Computed values

Within the study of adsorption in BEEF-vdW (on RPBE's structures), the hexagonal MnNiGa (10-12) surface [No. 194] is found to have a Bayesian error estimate σ for the adsorption energy of oxygen (BEEF-vdW) of 0.23 eV, a Bayesian error estimate σ for the adsorption energy of nitrogen (BEEF-vdW) of 0.27 eV and a σ_BEEF-vdW(ΔE_ads(N) − ΔE_ads(O)) of 0.28 eV.
Bi4B6O15 [No. 15] was studied in r²SCAN, where its mean atomic volume equals 10 Å³/atom.
The (331) surface of Er2Ti2O7 [Fd-3m] was studied in r²SCAN, where its surface energy equals 1.3 J/m^2.
Within r2SCAN+rVV10, Ge7IrTe16 [No. 82] is found to have an E_f of 0.0 eV atom⁻¹.
Within r2SCANh, Ca5Sb2Te2 [Cmce] is found to have a mean atomic volume of 32 Å³/atom.
Within r²SCAN, the Zr3Sb (110) surface [No. 82] is found to have an Ead of H using r²SCAN of -1.26 eV.
Cr on Si's site in Be2SnSiAs4 [I-4] was studied in the study of a defect (r2SCAN, against HSE06's band edges), where its mid-gap defect formation energy in the most favourable chemical-potential limit equals 1.12 eV and its E_form (lowest-energy defect site, midgap EF, growth conditions favouring the defect) equals 1.12 eV.
La3Cr2N6 [No. 139] was studied in PBEsol, where its magnetic moment per atom equals 0.0 μ_B/atom.